Calculated properties

Task: estimate the PBEsol result for TaNbCo6 [P-6m2] (-2.4% isotropic strain within the (0001) plane).
Answer: density of states within about 0.2 eV of the Fermi energy 0.913 states/eV per atom, strain energy E_s 25.19 meV/atom and average in-plane stress (σ_xx + σ_yy)/2 (tensile > 0) -15.07 GPa

Task: estimate the PBE result for FeNiTe2 [P-3m1] ((11-20)-plane biaxial strain: -3.6%, cell clamped out of plane).
Answer: density of states within about 0.2 eV of the Fermi energy 0.820 states/eV per atom, mean Fermi speed 3.402 10⁵ m/s, strain energy E_s 40.13 meV/atom and average in-plane stress (σ_xx + σ_yy)/2 (tensile > 0) -10.65 GPa

Q: What does PBE give for CoPd3Si4 [Pm] (at 8 gigapascals)?
A: The density of states within about 0.2 eV of the Fermi energy is 0.279 states/eV per atom.

Task: estimate the PBEsol result for K2Mg3Ga3 [R3m].
Answer: density of states within about 0.2 eV of the Fermi energy 0.307 states/eV per atom

Q: What does LDA give for LiZnAuSn [F-43m] (at 6 GPa)?
A: The density of states within about 0.2 eV of the Fermi energy is 0.203 states/eV per atom and the mean Fermi speed is 11.07 10⁵ m/s.

Q: What does PBE give for NiW [P4/mmm]?
A: The density of states within about 0.2 eV of the Fermi energy is 0.917 states/eV per atom, the mean Fermi speed is 4.092 10⁵ m/s, the Voigt–Reuss–Hill shear modulus is 103.7 GPa, the aggregate Young's modulus Y (VRH) is 274.8 GPa, the second-order elastic constant C11 is 484.7 GPa and the second-order elastic constant C12 is 123.7 GPa.

Task: estimate the RPBE result for CSi3 [P-4m2].
Answer: density of states within about 0.2 eV of the Fermi energy 0.107 states/eV per atom

Q: What does PBEsol give for Fe2Co3Ni3 [P-4m2] (strained +1.5% in shear between [110] and [001])?
A: The density of states within about 0.2 eV of the Fermi energy is 0.757 states/eV per atom, the electron spin polarization in an energy window around E_F is -54.46 %, the maximum atom-resolved spin moment is 2.679 μ_B, the strain energy E_s is 1.282 meV/atom and the shear stress σ_s is 2.563 GPa.

Task: estimate the r²SCAN result for dyscrasite (Ag3Sb) [Pmm2].
Answer: density of states within about 0.2 eV of the Fermi energy 0.275 states/eV per atom and mean Fermi speed 9.614 10⁵ m/s

Q: What does LDA give for TaVSe5 [I4mm]?
A: The density of states within about 0.2 eV of the Fermi energy is 0.717 states/eV per atom and the maximum atom-resolved spin moment is 0.000 μ_B.

Q: What does PBE give for rhombohedral Sb [R-3m] (at 1 GPa) (remark: doubtful)?
A: The density of states within about 0.2 eV of the Fermi energy is 0.083 states/eV per atom.

Task: estimate the r²SCAN result for AuGaAl [F-43m].
Answer: density of states within about 0.2 eV of the Fermi energy 0.279 states/eV per atom, mean Fermi speed 12.05 10⁵ m/s, Voigt–Reuss–Hill shear modulus 31.75 GPa, aggregate Young's modulus Y (VRH) 86.95 GPa, second-order elastic constant C11 137.5 GPa and second-order elastic constant C12 97.72 GPa